DFT results

With PET-MAD, anharmonic (SCPH), on a structure that the potential relaxed and DFT didn't, we obtain for AlSc in Pm-3m, No. 221 (temperature: 300) a lowest static mode wavenumber in the superlattice at room temperature from SCPH using a machine-learned force field of 55 1/cm, a static ω of the softest cell-doubling phonon (T = 300 K, SCPH, ML potential) of 58 1/cm, an anharmonicity score σ^A with quantum zero-point fluctuations at room temperature from SCPH using an MLIP of 0.18, a F_vib(300 K, SCPH, MLIP) of -0.9 meV/atom, a lowest temperature of dynamical stability from SCPH with an MLIP of 0.0 K and a MLIP-based SCPH anharmonicity σ at room temperature excluding zero-point fluctuations of 0.18. With PET-OMat, anharmonic (SCPH), on a structure that the potential relaxed and DFT didn't, we obtain for Cu8Ca3O11 in P2/m, No. 10 (temperature: 300) a lowest static mode wavenumber in the superlattice at room temperature from SCPH using a machine-learned force field of 19 1/cm, a static ω of the softest cell-doubling phonon (T = 300 K, SCPH, ML potential) of 19 1/cm, a static ω(Γ) of the lowest optical mode, if IR-active, at room temperature (SCPH, MLIP) of 29 1/cm, an anharmonicity score σ^A with quantum zero-point fluctuations at room temperature from SCPH using an MLIP of 0.29, a F_vib(300 K, SCPH, MLIP) of 13.9 meV/atom and a lowest temperature of dynamical stability from SCPH with an MLIP of 0.0 K.